Task: estimate the r2SCAN ΔSCF on r2SCAN+rVV10 geometries result for a surface Al atom (bonded to 4 O and F, and to Cl of the adsorbate; 1.7 Å below the adsorbate-free surface's top heavy atom) beside intact adsorbed ZrCl4 on amorphous Al2O3 with 7.2 F atoms/nm² (adsorbate coverage of 0.90 per nm²) (remark: its lab check passed, but had no case like this; one small patch, and a learned potential made the glass; the surface is metastable, as it has a lower form; a bond of the surface opens).
Answer: Al 2p3/2 core-level shift with respect to the substrate line 0.47 eV, initial-state component of the Al 2p3/2 binding energy shift with respect to the substrate line 0.55 eV and final-state (screening) contribution to the Al 2p3/2 binding energy shift from the substrate line -0.08 eV